DFT results

- hexagonal MoReS4 [#187], at p = 0.5 GPa: r²SCAN+rVV10 unit cell dimension a 3.196 Å, unit cell dimension c 12.12 Å, mass per unit volume 6.356 g/cm3, ⟨dNN⟩ 2.399 Å, d_min(S–first shell) 2.389 Å, longest S bond length in the first coordination shell 2.410 Å
- tetragonal AgGaTe2 [#122], uniaxial strain ∥ [110]: -1%: HSE06 unit cell dimension a 6.342 Å, unit cell dimension c 12.22 Å, mass per unit volume 5.846 g/cm3, ⟨dNN⟩ 2.676 Å, d_min(Te–first shell) 2.638 Å, longest Te bond length in the first coordination shell 2.793 Å [measured: unstrained AgGaTe2 (chalcopyrite, I-42d): a = 6.301, c = 11.96 Å (298 K), density 6.05 g/cm³ (X-ray)]
- trigonal La6TiNbBi10 [#162]: r2SCAN unit cell dimension a 9.832 Å, unit cell dimension c 6.459 Å, mass per unit volume 9.410 g/cm3, ⟨dNN⟩ 3.132 Å, d_min(Bi–first shell) 2.957 Å, longest Bi bond length in the first coordination shell 3.606 Å
- tetragonal UNI [#129]: rev-vdW-DF2 unit cell dimension a 3.885 Å, unit cell dimension c 9.309 Å, mass per unit volume 8.957 g/cm3, ⟨dNN⟩ 2.623 Å [measured: a = 3.99, c = 9.206 Å (PbFCl type)]
- rhombohedral Be3CdHg3S7 [#160], uniaxial strain ∥ [0001]: -1%: r2SCAN unit cell dimension a 3.825 Å, unit cell dimension c 68.06 Å, mass per unit volume 5.579 g/cm3, ⟨dNN⟩ 2.258 Å, d_min(Hg–first shell) 2.449 Å, longest Hg bond length in the first coordination shell 2.536 Å
- Cs2CaMn2Te4 [C2/m]: r2SCAN unit cell dimension a 17.23 Å, unit cell dimension b 4.565 Å, unit cell dimension c 9.014 Å, mass per unit volume 4.578 g/cm3, ⟨dNN⟩ 3.018 Å, conventional unit cell angle β 108.7 deg
- monoclinic Ta3Ir2PdGaAlIn [#6]: r2SCAN unit cell dimension a 7.556 Å, unit cell dimension b 2.928 Å, unit cell dimension c 7.586 Å, mass per unit volume 14.20 g/cm3, ⟨dNN⟩ 2.661 Å, conventional unit cell angle β 119.8 deg
- triclinic C4H5NO4Se [#2], uniaxial strain ∥ [010]: +0.8%: rVV10 unit cell dimension a 6.555 Å, unit cell dimension b 7.529 Å, unit cell dimension c 7.541 Å, mass per unit volume 2.210 g/cm3, ⟨dNN⟩ 1.253 Å, d_min(O–first shell) 1.248 Å
- tetragonal Cd6LaSc [#123], (001) plane strained biaxially by -1.6%: r2SCAN unit cell dimension a 4.943 Å, unit cell dimension c 7.447 Å, mass per unit volume 7.833 g/cm3, ⟨dNN⟩ 3.049 Å, d_min(La–first shell) 3.193 Å, longest La bond length in the first coordination shell 3.723 Å
- hexagonal W3GaC2 [#194]: r2SCAN unit cell dimension a 3.065 Å, unit cell dimension c 18.28 Å, mass per unit volume 14.41 g/cm3, ⟨dNN⟩ 2.232 Å, d_min(C–first shell) 2.108 Å, longest C bond length in the first coordination shell 2.191 Å
- tetragonal PbCd4Se5 [#139]: r2SCAN unit cell dimension a 4.121 Å, unit cell dimension c 28.69 Å, mass per unit volume 7.171 g/cm3, ⟨dNN⟩ 2.815 Å
- trigonal InGa7Te2Se6 [#156], (0001) plane strained biaxially by +0.8%: HSE06+D3 unit cell dimension a 3.897 Å, unit cell dimension c 33.46 Å, mass per unit volume 5.024 g/cm3, ⟨dNN⟩ 2.513 Å, d_min(Ga–first shell) 2.446 Å, longest Ga bond length in the first coordination shell 2.615 Å